1. cassiterite (SnO<sub>2</sub>), complex of a niobium-for-tin substitution and a zinc-for-tin substitution, charge +1, spin 1, about C1 symmetry, nucleus: Sn with 6 O at 2.02 to 2.21 Å, 3.69 Å from the atom with the most spin: HSE06 hybrid DFT net spin on the atom (in its Voronoi cell) -0.007 electrons, net s spin on the atom (in its PAW sphere) -0.003 electrons, net p spin on the atom (in its PAW sphere) -0.006 electrons, net d spin on the atom (in its PAW sphere) -0.003 electrons, net f spin on the atom (in its PAW sphere) 0.001 electrons
2. w-AlN, complex of a beryllium-for-aluminum substitution and a germanium-for-aluminum substitution, charge 0, atom: Ge with 4 N at 1.86 to 1.89 Å, part of the defect: r²SCAN ΔSCF (remark: such values missed their lab check) core-level Ge 2p binding-energy shift (relative to Ge on Al's site at charge +1) -0.63 eV, initial-state part of the Ge 2p shift (relative to Ge on Al's site at charge +1) -0.62 eV, final-state (screening) part of the Ge 2p shift (relative to Ge on Al's site at charge +1) -0.01 eV
3. 4H-SiC (space group P63mc), B on Si's site next to Mg on Si's site, on the quasi-cubic site of Si and the quasi-cubic site of Si, net spin 2 μB at charge -1 and 1 μB at charge -2: HSE06 hybrid DFT (remark: the spin is unsure; from an extrapolated curve; such barriers missed their lab check, and real ones can be far lower) classical capture barrier from the configuration-coordinate curves (electron capture at charge -1) 2.18 eV, classical capture barrier from the configuration-coordinate curves (hole capture at charge -2) 0.58 eV
4. hafnium oxide (HfO<sub>2</sub>) (space group Pca2<sub>1</sub>), complex of a silicon-for-hafnium substitution and a titanium-for-hafnium substitution, q = -1, point group C1: PBEsol at r²SCAN's lattice mean distance from Si to 3 O neighbours (for the defect's Si, 96-site cell, one k-point) 1.792 Å
5. cation-codoped polar orthorhombic ZrO<sub>2</sub> containing Sr (3.12% of cation sites) and Ta (6.25% of cation sites), zero stress, single Zr<sub>29</sub>Ta<sub>2</sub>SrO<sub>64</sub> SQS, homogeneous polarization switching via Pbcm, O ions crossing the cation planes: r²SCAN+rVV10 (remark: not checked against measurements) switching barrier 125.8 meV per formula unit, energy of the reversed state relative to the start, with the dopants left in place 0.1 meV per formula unit, spontaneous polarization (half the charge switched along c) 66.4 μC/cm²
6. a-In–Ga–Zn–O with cation ratio In:Ga:Zn = 4:1:1, In atom (bonded to 5 O; to 6 O without the defect; 2.49 Å from the defect) at an O vacancy (charge +2; the missing O was bonded to 4 In; nearest metals In at 2.2 Å, In at 2.5 Å, In at 2.5 Å, In at 2.6 Å and In at 3.1 Å): HSE06 on r²SCAN geometries (remark: such values missed their lab check, which had only other elements; a learned potential made the glass) quadrupole coupling C_Q of ¹¹⁵In -280 MHz
7. amorphous SiO<sub>2</sub> on an amorphous InGaZnO<sub>4</sub> substrate, O atom (bonded to 2 Zn at 1.94 to 2.06 Å, 1 Ga at 1.97 Å and 1 In at 2.14 Å; 2.8 Å from the defect's centre; 3.4 Å into the amorphous InGaZnO4 from the interface) at an O vacancy with added N (charge -1; 0.9 Å into the amorphous InGaZnO4 from the interface) in a stack: PBEsol ΔSCF on HSE06 geometries (remark: atoms' shifts narrowly missed their lab check; one small model of the interface) core-level O 1s binding-energy shift (relative to the mean line inside the amorphous InGaZnO4 without the defect) -0.47 eV, initial-state part of the O 1s shift (relative to the mean line inside the amorphous InGaZnO4 without the defect) -0.47 eV, final-state (screening) part of the O 1s shift (relative to the mean line inside the amorphous InGaZnO4 without the defect) 0.00 eV
8. reaction of ScCl<sub>2</sub>(H<sub>2</sub>O)–NHSc(OH)<sub>2</sub>(H<sub>2</sub>O) (model compound for ScN) with HF and the H<sub>3</sub>O⁺ ion that cleaves the Sc–N linkage in water, with 3 extra waters treated explicitly, 1 mol L⁻¹ preassembled etchant, metal first coordinates the incoming group: PBE0-D3(BJ)/SMD//B3LYP-D4 (remark: this method missed its lab check; the change with temperature is unreliable; a structure keeps a stray imaginary mode; rough, as its top isn't a saddle; the metal has fewer neighbors than in many solids, so may react far more easily than its film; the metal may hold too few waters; ωB97M-V's barriers on metals are below measured ones; forms with a further bridge, which can be much lower, were left out) log10 of the Eyring rate per bond in s⁻¹ (80 °C, 1 mol/L of preassociated etchant) 3.2